Calculated properties

RPBE gives trivalent Si center back-bonded to two Si atoms and one O atom near the interface of Si(001)/SiO2/Al2O3 (0.5 Å into the Si from interface 1, the upper (001) face of Si against SiO2, total charge 0, reaction: Si• + H2 → Si-H + H) (remark: one path at one site in one model; the released atom ends up bonded, not free; the same calculation in HSE06 missed its lab check) a forward barrier of 0.92 eV, a reverse barrier of 0.89 eV and a reaction energy (final less initial state) of 0.04 eV. DD-r2SCAN gives an interstitial carbon atom (C_i) in m-O2Zr (total spin moment of 0 μB in the +4 charge state and 1 μB in the +3 charge state, with a metastable structure in the +4 charge state) (remark: one charge is never the lowest (negative U); such values missed their lab check) a vertical emission energy if radiative (electron capture at charge +4) of 1.00 eV and a vertical photoionization energy (electron release from charge +3) of 5.21 eV. r2SCAN-D4//ωB97X-D3(BJ) predicts that the reactant complex of the gas-phase protolysis AlH(CH3)Cl + HCl → AlHCl2 + CH4 (singlet) (remark: not checked against measurements) has an enthalpy at 298 K relative to the separated reactants of -29.6 kJ/mol. r2SCAN gives cleavage on the (100) plane of ZnTe (F-43m) (cut between atomic planes 1.53 Å apart, with Zn outermost on one side and Te on the other) a rigid separation energy (at a rigid opening of 1.05 Å) of 1.213 J/m², a rigid separation energy (at a rigid opening of 1.4 Å) of 1.750 J/m², a rigid separation energy (at a rigid opening of 1.9 Å) of 2.268 J/m², a rigid separation energy (at a rigid opening of 2.6 Å) of 2.553 J/m² and a rigid separation energy (at a rigid opening of 3.6 Å) of 2.671 J/m². PBEsol on r2SCAN geometries gives the recoil ejection of Si from the surface of α-cristobalite SiO2(101) with 4.9 Si–H per nm² (silicon at a depth of 2.36 Å from the slab's highest atom, attached through 4 Si–O bonds, recoiling perpendicularly outward, 0 K, 1.63 nm² cell) (remark: not checked against measurements) a frozen-atom removal energy (to take neutral Si far away with every atom frozen) of 21.80 eV. r2SCAN+rVV10//rev-vdW-DF2 gives TiI4 adsorbed on Si-terminated C54-TiSi2(111) precovered with 3.7 N(CH3)2 per nm² (1.36 nm² cell) (remark: the same calculation in rev-vdW-DF2 missed its lab check on clean surfaces; an adsorbed state may be short-lived; it binds differently on the clean surface) a change in adsorption energy from the clean surface (positive if weaker) of 0.51 eV. PBEsol on HSE06 geometries gives a hydrogen–fluorine defect pair (H_i–F_O) in HfO2 (Pca2_1, #29) (charge -1, spin 1/2, on the O site with 3 Hf at a mean 2.10 Å, about C1 symmetry, nucleus: Hf with 7 O at 2.03 to 2.26 Å, 5.88 Å from the atom with the most spin) (remark: this charge is never the stable one; the electron may be partly the host's own) a net spin on the atom (in its Voronoi cell) of 0.011 electrons. r2SCAN predicts that substitutional hafnium on the tantalum site (HfTa) in N5Ta4 (I4/m, #87) has a Bader charge of Hf of 2.24 e, a magnetic moment of Hf of 0 μB, a relaxation volume of 2.7 Å³ and a shortest Hf-N distance of 2.13 Å. r2SCAN+rVV10 gives a N adatom on bare TiC(100) (remark: this method missed its lab check on barriers) a hopping diffusion barrier in the easiest direction of 0.784 eV. LAK on r2SCAN geometries gives a Zn atom (bonded to 4 O; 2.87 Å from the defect) at interstitial H (charge +1; as a hydroxyl; nearest metals Ga at 2.4 Å, Zn at 2.4 Å, Zn at 2.5 Å, Zn at 2.9 Å and Zn at 3.0 Å) in amorphous gallium-zinc oxide (1:2 Ga:Zn) (remark: such values missed their lab check; a learned potential made the glass; includes a lasting rearrangement of the glass) a quadrupole coupling C_Q of ⁶⁷Zn of 17.1 MHz. PBEsol on HSE06 geometries predicts that a silicon–iron defect pair (SiGa–FeGa) in beta-Ga2O3 (charge +1, spin 5/2, on the Ga site with 4 O at a mean 1.84 Å and the Ga site with 6 O at a mean 2.00 Å, about Cs symmetry, nucleus: O with 2 Ga at 1.83 to 1.94 Å and 1 Fe at 1.95 Å, 1.95 Å from the atom with the most spin, mean of 2 alike) has an isotropic ¹⁷O hyperfine coupling a of -13.1 MHz, an axial ¹⁷O hyperfine coupling b (A∥ = a + 2b) of -2.17 MHz, a quadrupole coupling eQVzz/h of ¹⁷O of 3.99 MHz and a net spin on the atom (in its Voronoi cell) of 0.181 electrons. PBE0-D3(BJ) on r2SCAN+rVV10 geometries predicts that the reaction Si-O + H2S → Si-SH + H-O of one molecule with one Si-O bond in organosilicate glass (SiCOH) with one methyl group to three Si (modelled as Si30C10O55H30) (at one 1.62 Å bond picked for a low transition state, with the attacked Si bonded to 4 O, and the leaving O to 2 Si at an angle of 122° to the bond) (remark: not checked against measurements; the glass is a bond-switching model) has an energy of the molecule beside the bond before it reacts (relative to the free gas and the empty glass) of -0.48 eV.